First-principles data

crystal	symmetry	case	method	remark	energy of substitution [eV]
AgIn5S4Se4	P-42m	phosphorus-on-selenium substitution, 1 in 8	vdW-DF2	doubtful: it includes the strain energy of another functional's geometry	1.3
LaYAgAl	P4mm	Pb substituting for Al, 1 in 8	r²SCAN+SOC	-	-0.5
Sc3RhAl3Si2	P-62m	tin-on-aluminum substitution, 1 in 9	r²SCAN+SOC	doubtful: it includes the strain energy of another functional's geometry	1.1
rhombohedral potassium niobate	-	indium-on-niobium substitution, 1 in 7	PBEsol	-	7.8
Sr2Ir3O8	C2/m	N substituting for O (site 3 of 3), 1 in 16	r2SCAN	-	2.8
Cu2CdGeTe4	I-42m	silicon-on-tellurium substitution, 1 in 16	WC	doubtful: it includes the strain energy of another functional's geometry	1.4
NaInTiF6	P312	chlorine-on-fluorine substitution, 1 in 18	PBEsol	-	2.2
Ba4LaRu3O12	C2/m	manganese-on-ruthenium substitution (site 1 of 2), 1 in 6	r²SCAN+rVV10	doubtful: it includes the strain energy of another functional's geometry	-3.0
Pb2TiNbO6	P4/mmm	Hf substituting for Ti, 1 in 4	PBEsol	-	-0.4
Hf2IrNi3Si4	P-4m2	Co substituting for Ni (8-fold site), 1 in 12	PBEsol	-	-0.1
Ti5TaAl6	Cmmm	zirconium-on-titanium substitution (next to 8 Al, 1 Ta and 3 Ti), 1 in 15	LDA	doubtful: it includes the strain energy of another functional's geometry	0.1
Ga8Te4SeS3	Pm	Br substituting for Te (site 4 of 4), 1 in 8	HSE06+D3(BJ)	doubtful: it includes the strain energy of another functional's geometry	0.6
KV3Sb5	P6/mmm	In substituting for Sb (3-fold site), 1 in 15	r2SCAN	-	0.4
Sr2Zn4AlSn3	C222	indium-on-zinc substitution (site 2 of 3), 1 in 12	r2SCAN	-	0.3
SrScPO	Pmc21	S substituting for O, 1 in 8	r2SCAN	-	2.9
La2Pd3CuAl4	P-4m2	nickel-on-copper substitution, 1 in 4	r2SCAN	-	-0.3